compound & symmetry & system & theory & remark & result \\
\hline
Ni$_4$CuAl$_5$ & No. 83 & - & PBEsol & - & density of states within about 0.4 eV of the Fermi level 0.364 states/eV per atom \\
IrCu7 & P4/mmm & neutral Cu vacancy (site 1 of 4), 32-atom cell & PBEsol & - & density of states within about 0.4 eV of the Fermi level 0.537 states/eV per atom \\
Sn$_2$S$_3$Te & No. 156 & - & rev-vdW-DF2 & - & density of states within about 0.4 eV of the Fermi level 0.294 states/eV per atom \\
FeS & No. 129 & $\mathrm{Sb_{S}}$, 25% Sb doping & vdW-DF-cx & - & density of states within about 0.4 eV of the Fermi level 0.844 states/eV per atom \\
ZrTa$_2$C$_3$ & No. 164 & neutral $\mathrm{v_{Ta}}$, 24-atom supercell & PBEsol & - & density of states within about 0.4 eV of the Fermi level 0.259 states/eV per atom \\
TiCrCo$_4$ & No. 216 & neutral $\mathrm{Ti_{Co}}$, 24-atom supercell & LDA & - & density of states within about 0.4 eV of the Fermi level 1.586 states/eV per atom; spin polarisation near the Fermi level -1.32 %; net spin moment of the cell 20.59 μB; largest spin moment on one atom 2.293 μB \\
NiAl$_3$ & No. 166 & $\mathrm{Cd_{Al}}$ (3-fold site), 8.33% Cd doping & vdW-DF-cx & - & density of states within about 0.4 eV of the Fermi level 0.368 states/eV per atom \\
W2GeSi3 & Amm2 & neutral Ge-on-Si antisite (next to 3 Ge, 2 Si and 5 W), 36-atom cell & LAK & - & density of states within about 0.4 eV of the Fermi level 0.119 states/eV per atom \\
TaNbN$_2$ & No. 174 & - & PBE & - & density of states within about 0.4 eV of the Fermi level 0.116 states/eV per atom \\
WMoN & No. 119 & neutral $\mathrm{v_{Mo}}$, 30-atom supercell & r2SCAN & - & density of states within about 0.4 eV of the Fermi level 0.474 states/eV per atom \\
TiPBr & No. 59 & $\mathrm{Nb_{Ti}}$, substituted fraction x = 1/8 & PBE+D3(BJ) & doubtful: the average over energy may be far from the value at the Fermi level itself, and can even change the other way & density of states within about 0.4 eV of the Fermi level 0.285 states/eV per atom \\
Sr$_3$In & No. 225 & - & PBE & - & density of states within about 0.4 eV of the Fermi level 0.766 states/eV per atom; shear modulus (Hill average) 7.78 GPa; Young's modulus (Hill average) 20.29 GPa; elastic constant C11 21.37 GPa; elastic constant C12 15.10 GPa; elastic constant C44 14.05 GPa \\
TiMo$_2$SiC$_4$ & No. 156 & neutral $\mathrm{v_{Mo}}$ (site 3 of 4), 48-atom supercell & LDA & - & density of states within about 0.4 eV of the Fermi level 0.362 states/eV per atom \\
Ga$_5$AlAs$_3$Sb$_3$ & No. 146 & $\mathrm{Pb_{Ga}}$ (site 3 of 3), substituted fraction x = 1/10 & MS2 & doubtful & density of states within about 0.4 eV of the Fermi level 0.154 states/eV per atom \\
NiAs-type TiS & - & $\mathrm{W_{Ti}}$, substituted fraction x = 1/18 & LDA & - & density of states within about 0.4 eV of the Fermi level 0.548 states/eV per atom \\
LaRh$_3$B & No. 221 & $\mathrm{N_{B}}$, substituted fraction x = 1/8 & r2SCAN & doubtful & density of states within about 0.4 eV of the Fermi level 0.458 states/eV per atom \\
WSiC2 & P63mc & - & r2SCAN & - & density of states within about 0.4 eV of the Fermi level 0.430 states/eV per atom \\
TiIrO4 & Cmmm & neutral H interstitial, 24-atom cell & PBEsol & - & density of states within about 0.4 eV of the Fermi level 0.316 states/eV per atom \\
FeCo$_6$Pt$_7$ & No. 123 & - & AM05 & - & density of states within about 0.4 eV of the Fermi level 1.185 states/eV per atom; spin polarisation near the Fermi level -59.92 %; largest spin moment on one atom 2.931 μB \\
Hf$_5$Zr & No. 187 & - & PBE & - & density of states within about 0.4 eV of the Fermi level 0.877 states/eV per atom \\
SrCaC2As4 & Pmmm & - & PBEsol & - & density of states within about 0.4 eV of the Fermi level 0.219 states/eV per atom \\
LaIr3B2 & P6/mmm & neutral B vacancy, 36-atom cell & PBEsol & - & density of states within about 0.4 eV of the Fermi level 0.408 states/eV per atom \\
HfTiNb$_2$Ge$_8$ & No. 21 & - & PBE & - & density of states within about 0.4 eV of the Fermi level 0.346 states/eV per atom; energy of mixing from TiNbGe4 and HfNbGe4 in the F222 structure 0.397 meV/atom \\
Pt$_4$S$_2$Se$_3$Te$_3$ & No. 156 & - & PBEsol & - & density of states within about 0.4 eV of the Fermi level 0.330 states/eV per atom \\
HfTaTe$_4$ & No. 164 & - & r2SCAN+D3(BJ) & - & density of states within about 0.4 eV of the Fermi level 0.411 states/eV per atom \\
NbWSe$_4$ & No. 187 & - & vdW-DF-cx & - & density of states within about 0.4 eV of the Fermi level 0.405 states/eV per atom \\
GaAs & No. 164 & $\mathrm{Zn_{Ga}}$, substituted fraction x = 1/18 & r2SCAN & - & density of states within about 0.4 eV of the Fermi level 0.438 states/eV per atom \\
Si$_4$Sn$_3$Ge & No. 215 & - & PBEsol & - & density of states within about 0.4 eV of the Fermi level 0.047 states/eV per atom; shear modulus (Hill average) 40.73 GPa; Young's modulus (Hill average) 101.1 GPa; highest zone-centre vibration of the computed cell 356.4 cm⁻¹; energy of mixing from SiSn and SiGe in the F-43m structure 23.20 meV/atom; Poisson's ratio (Hill average) 0.241 \\
SnGe & Imm2 & - & r2SCAN+rVV10 & - & density of states within about 0.4 eV of the Fermi level 0.088 states/eV per atom \\
HfSnS$_2$Te$_2$ & No. 156 & biaxially strained by -0.5% in the (0001) plane & rev-vdW-DF2 & - & density of states within about 0.4 eV of the Fermi level 0.342 states/eV per atom \\
orthorhombic CrAs(0 1 0) surface & - & thickness t = 7.2 Å & PBE & - & density of states within about 0.4 eV of the Fermi level 0.669 states/eV per atom; spin polarisation near the Fermi level 42.15 %; largest spin moment on one atom 2.736 μB \\
Ag$_4$AuCuSn$_6$ & No. 148 & - & optB88-vdW & - & density of states within about 0.4 eV of the Fermi level 0.379 states/eV per atom \\